## Y2TeO6 (space group P212121), at 600 K
r2SCAN results
phonon thermal conductivity in the a direction inside one 100 nm grain: 2.0 W/m-K
lattice thermal conductivity along the b axis within a single 100 nm grain: 1.9 W/m-K
lattice thermal conductivity κL of an individual 100 nm crystallite along the c axis: 1.9 W/m-K

## Bi2ZnTiO6 (space group Cm)
r²SCAN+SOC results
S_undoped(900 K) with DOS scattering: -649 μV K⁻¹

## InGeF7 (space group P21, no. 4)
r2SCAN results
remark: signs depend on the cell's orientation
piezoelectric coefficient d14: 2.0 pC/N
piezoelectric coefficient d16: -3.7 pC/N
piezoelectric coefficient d21: 0.5 pC/N
piezoelectric coefficient d22: -0.1 pC/N
piezoelectric coefficient d23: 0.7 pC/N
piezoelectric coefficient d25: -0.8 pC/N

## LiNi2P3O10 (space group P21/m, no. 11)
r²SCAN+U results
square root of the per-axis mean-square displacement (MSD) of Li at 298 K: 0.156 Å
square root of the per-axis mean-square displacement (MSD) of Ni at 298 K: 0.071 Å
square root of the per-axis mean-square displacement (MSD) of P at 298 K: 0.064 Å
square root of the per-axis mean-square displacement (MSD) of O at 298 K: 0.086 Å